- monoclinic hafnium(IV) oxide (P2$_1$/c, #14), Ba$_{\mathrm{Hf}}$-C$_{\mathrm{O}}$ pair, charge +1, spin 1/2, on the O site with 3 Hf at a mean 2.08 Å, about C1 symmetry, nucleus: Hf with 6 O at 2.07 to 2.22 Å and 1 C at 2.37 Å, 2.37 Å from the atom with the most spin: PBEsol on HSE06 geometries (remark: this charge is never the stable one; the isotropic part lacks core polarization) A$_{iso}$(¹⁷⁷Hf) -13.0 MHz, ¹⁷⁷Hf dipolar HFC A$_{dip}$ (A∥ = A$_{iso}$ + 2A_dip) 1.85 MHz
- SiO$_2$(101) (α-cristobalite, 4.9 single silanols/nm²), band of the antisymmetric Si-O stretch of O bonded to two Si (one mode per cell) at the reacting site after the step O-SiMe3* + SiH2(NEt2)2 → O-SiH2(NEt2)* + SiMe3(NEt2) (earlier: SiMe3(NMe2) binds at O-H and loses NMe2 as HNMe2), in-plane cell area of 1.6 nm²: r²SCAN+rVV10 (remark: such values missed their lab check in r2SCAN+rVV10; the product may have lower forms) wave number (harmonic) 1141 cm⁻¹, ω$_{harm}$ (D in place of H) 1134 cm⁻¹
- gaseous MgCl(NEtMe), name: chloro(ethylmethylamido)magnesium: ωB97M-V//ωB97X-D3(BJ) N 2p character of the vertically ionized orbital 76 %, H 1s character of the vertically ionized orbital 18 %, root-mean-square radius of the orbital emptied on vertical ionisation 1.5 Å
- B4 zinc monoxide, Ir$_{\mathrm{Zn}}$, charge +2, spin 1/2, about Cs symmetry, nucleus: O with 3 Zn at 2.01 to 2.03 Å and 1 Ir at 2.07 Å, 2.07 Å from the atom with the most spin: r²SCAN on HSE06 geometries (remark: sensitive to the k-mesh) C$_Q$(¹⁷O) -4.26 MHz, local spin population from Voronoi analysis 0.015 electrons
- rock-salt magnesium monoxide, Li$_{\mathrm{Mg}}$-Na$_{\mathrm{Mg}}$ pair, minimum-energy configuration at every charge state: HSE06 hybrid DFT (remark: the pair may not be bound; not checked against measurements) formation energy change ΔE$_{form}$ at the VBM for defect charge -2 and a -1.5% hydrostatic change in cell volume 116 meV, formation energy change ΔE$_{form}$ at the VBM for defect charge -2 and a +1.5% hydrostatic change in cell volume -119 meV, strain-induced change in formation energy of the defect in charge state -2 with the Fermi level at the valence band maximum, most favourable orientation, (001) biaxial strain of -2% 80 meV, strain-induced change in formation energy of the defect in charge state -2 with the Fermi level at the valence band maximum, most favourable orientation, (001) biaxial strain of +2% -302 meV, formation energy at -1% strain under [110] uniaxial stress relative to the unstrained crystal, charge state -2, energetically most favourable orientation, Fermi level at the valence band maximum -18 meV, formation energy at +1% strain under [110] uniaxial stress relative to the unstrained crystal, charge state -2, energetically most favourable orientation, Fermi level at the valence band maximum -151 meV
- Al(111) clean surface, reaction F* + H* → HF (ligand's removal by adsorbed hydrogen; following HF → F* + H*), A = 1.10 nm² per surface cell: RPBE//r²SCAN+rVV10 (remark: not checked against measurements) reaction energy to the separated products 0.83 eV, reaction energy to the adsorbed products, before desorption 0.79 eV, desorption energy of the gas-phase product 0.04 eV
- clean rutile GeO$_2$ (110) surface, ordered monolayer of the thiol C18H38S (R-SH → RS* + H*, R = octadecyl, H* on a surface anion), 2-molecule cell, 3.74 molecules/nm²: r²SCAN+rVV10 on rev-vdW-DF2 geometries (remark: not checked against measurements; sensitive to the slab's thickness) average reaction energy per adsorbate (uncoated surface and gas as reference, negative = favourable) -2.92 eV
- dissociation of adsorbed RhF$_6$ into adsorbed RhF$_5$ and adsorbed F on Si-terminated MnP-type RhSi(011) (axes b < a < c) precovered with 12.6 Si atoms/nm², in-plane cell area 1.58 nm²: RPBE//rev-vdW-DF2 (remark: the surface itself rearranges; the layer rearranges into a higher form than its reference, and a lower one may exist; the search may have missed a lower arrangement of the layer; no saddle was found on the path; the clean surface's value is doubtful; further bonds break past the saddle) shift in the gas-referenced energy maximum of the proposed path relative to the clean surface -1.31 eV
- reaction Co(CO)3(NO)(g) + Si2Cl6(g) + 4 H2(g) → CoSi2(s) + 3 CO(g) + 1/2 N2(g) + 6 HCl(g) + H2O(g): RPBE//rev-vdW-DF2 (remark: this method missed its lab check, putting depositions too far uphill) reaction energy from total electronic energies 2.99 eV, ΔG at 200 °C with each gas at 1 bar -0.17 eV, ΔG at 300 °C with each gas at 1 bar -0.82 eV, ΔG at 400 °C with each gas at 1 bar -1.45 eV
- Al$_7$GaN$_8$ (Cm, #8), Pt$_{\mathrm{i}}$, atomically ordered alloy: r²SCAN with HSE06 band edges (remark: a lower state may be missing; spin-orbit coupling matters here, and is left out; less sure for a partly filled d or f shell; an unsure finite-size correction; a charge may not be stable; the host's gap may be too narrow) (+3/+2) triple donor level above the valence band 0.98 eV, (+3/+2) triple donor level below the conduction band 4.25 eV, (+2/+1) double donor level above the valence band 1.16 eV, (+2/+1) double donor level below the conduction band 4.07 eV
- the aqueous equilibrium [WO2(C3H2O4)(OH)(H2O)]⁻ + C3H4O4 ⇌ [WO2(C3H3O4)2(OH)]⁻ + H2O, ligand, in any protonation state: malonate: r²SCAN-D4/SMD//B3LYP-D4 with no outer waters (remark: not checked against measurements, and ωB97M-V/SMD's mean absolute error on binding constants is 9.3 log units) decadic logarithm of K$_{eq}$ at 25 °C 0.2
- amorphous Ga-Zn oxide (Ga:Zn = 1:1), O atom (neighbours Ga at 1.90 Å (which has 4 O), Ga at 1.96 Å (4 O), Zn at 1.99 Å (3 O), Zn at 2.19 Å (4 O); 2.9 Å from the defect) at an O vacancy with one H 2.5 Å away (charge 0; as H on metal; the missing O was bonded to 1 Ga and 2 Zn; the metals nearest to the vacant site are Ga at 1.6 Å, Zn at 1.7 Å, Zn at 2.3 Å, Ga at 3.2 Å and Ga at 3.4 Å): r2SCAN meta-GGA (remark: not checked against measurements; a learned potential made the glass; this form is never the stable one in HSE06) contact hyperfine parameter for O-17 -33.0 MHz, oxygen-17 principal hyperfine parameter A of smallest magnitude -24.3 MHz, intermediate-magnitude ¹⁷O A-tensor principal component -24.6 MHz, largest-magnitude principal value of the ¹⁷O hyperfine tensor -50.2 MHz
- NF3 adsorbed on fluorinated bixbyite In2O3(111), with 3.4 bridging F per nm², coverage 0.56 per nm², reacted: split into NO (with O from the surface, unbound) and 3 × F (on In), 3 F-N bonds opened: ωB97M-V//r²SCAN+rVV10 (remark: not checked against measurements; other products may be lower) ΔE$_{ads}$, reactive, from the gas phase (exothermic < 0) -4.59 eV
- Ga-Zn-O in the amorphous phase (Ga:Zn at. ratio 1:2), O atom (bonded to 1 Ga and 2 Zn at 1.83 to 2.00 Å), pristine structure from quench run 7: r2SCAN meta-GGA (remark: such values missed their lab check; a learned potential made the glass) ¹⁷O NMR quadrupolar coupling parameter C_Q 3.27 MHz, η$_Q$ 0.80
- missing O atom near the interface of SiO$_2$ with 4H-SiC(1$\bar{1}$00), distance to interface 1 = 1.3 Å, in a-SiO$_2$, Si coordination number 2: HISS (remark: one site in one model; its rebonding leaves an atom further out short of a bond; not converged with the cell's size; the same calculation in HSE06 missed its lab check) thermodynamic transition level ε(+2/0) relative to the 4H-SiC valence band maximum 0.04 eV
- freestanding corundum-type Al$_2$O$_3$ (α phase, R$\bar{3}$c) nanosheet with (01$\bar{1}$2) faces and a thickness of 8 cation layers, hkl in the 4.8 × 4.8 × 13.0 Å setting, 2×2 supercell, unpassivated, 2 Mg-substituted Al sites and 1 O vacancy per 97 Å² cell, dopants in the centre of the film: r²SCAN+rVV10 (remark: not checked against measurements) mean doping-induced bond-vector change in cation layer 1 from the surface, averaged over both faces 0.01 Å, mean doping-induced bond-vector change in cation layer 2 from the surface, averaged over both faces 0.02 Å, mean doping-induced bond-vector change in cation layer 3 from the surface, averaged over both faces 0.10 Å, mean doping-induced bond-vector change in cation layer 4 from the surface, averaged over both faces 0.11 Å
- dissociation of adsorbed CH$_3$CH$_2$I into adsorbed C$_2$H$_5$ and I on the Ru(0001) surface precovered with 1.9 MeCp ligands per nm², in-plane cell area 1.59 nm²: r²SCAN+rVV10//rev-vdW-DF2 (remark: the same calculation in rev-vdW-DF2 missed its lab check on clean surfaces' barriers; the clean surface's cell may differ in width; further bonds break past the saddle) difference in gas-referenced transition-state energy between the covered and clean surfaces (covered − clean) 0.27 eV
- amorphous InGaZnO4 with 6.9 OH per nm², F atom (in F4W; bonded to W) of the adsorbed product of the step O-H* + O-WF5* → (O)2WF4* + HF (earlier: WF6 binds at O-H and loses F as HF), coverage 0.86 per nm²: HSE06 ΔSCF on r²SCAN+rVV10 geometries (remark: its lab check passed, but had no case like this; one small patch, and a learned potential made the glass; the surface is metastable, as it has a lower form; the product may have lower forms; less sure, as electrons probably drifted into a level that the hole pulls down) F 1s BE (vs. E$_{vac}$ of the adsorbate-free surface, one-point calibration to experiment) 690.68 eV
- In-Ga-O in the amorphous phase (In:Ga at. ratio 1:5), O atom (of a hydroxyl; neighbours Ga at 2.02 Å (which has 5 O), Ga at 2.15 Å (5 O), In at 2.32 Å (6 O); H at 0.991 Å; 0.99 Å from the defect) at interstitial H (charge +1; as a hydroxyl; nearest metals Ga at 2.5 Å, Ga at 2.6 Å, In at 2.8 Å, Ga at 2.8 Å and Ga at 2.8 Å): HSE06 ΔSCF on r²SCAN geometries (remark: a learned potential made the glass; includes a lasting rearrangement of the glass; without the cell's charged background, about 0.2 eV higher per unit of positive charge) O 1s XPS binding energy shift vs. the mean over O atoms in the defect-free film 1.34 eV
- amorphous multicomponent oxide with In, Ga and Zn cations in a mole ratio of 1:3:6, Ga atom (with a share of the trapped electrons; neighbours O at 1.86, 1.88 and 1.90 Å; nearest metal Zn at 2.45 Å; 1.64 Å from the defect) at an O vacancy (charge 0; the missing O was bonded to 1 Ga and 3 Zn; nearest metals Zn at 1.5 Å, Ga at 1.6 Å, Zn at 2.0 Å, Zn at 2.7 Å and Zn at 3.5 Å): r2SCAN meta-GGA (remark: a learned potential made the glass) Δn$_s$ in the atomic sphere relative to the same atom without the defect 0.07
- BN (F-43m), Be on B's site next to C on B's site, charge 0, atom: C with 4 N at 1.46 to 1.52 Å, part of the defect: HSE06 ΔSCF on r²SCAN geometries (remark: such values missed their lab check) C 1s XPS chemical shift vs. C on the N site (q = -1) 9.09 eV
- Mo(110)/a-Al$_2$O$_3$/Mo(110) MIM structure with 6.2 added oxygen atoms per nm², Mo atom (bonded to 1 O at 2.07 Å and 8 Mo at 2.58 to 3.23 Å; 2.5 Å from the defect's centre; in the electrode's outer plane) at an O vacancy (1.2 Å outside the electrode's outer plane) in a stack: r2SCAN meta-GGA (remark: one small model of the interface; the stack has a lower, rebuilt form) Bader charge on Mo in the ground state 0.29 e
- AlOs (Pm$\bar{3}$m, #221), vacancy-mediated migration of Sn, on the Os sublattice, in a pair with one Os vacancy: optB86b-vdW on r²SCAN geometries (remark: not checked against measurements) vacancy–solute binding energy, positive for attraction 0.23 eV
- SnGeSSe monolayer of the SnS structure type whose top side carries Ge and S and whose bottom side carries Sn and Se, after relaxation of an initially polar structure: DFT (PBEsol) (remark: not checked against measurements) VB edge position relative to E$_{vac}$ on the upper side -4.760 eV, conduction band edge E$_c$ relative to the vacuum level on the upper side -3.907 eV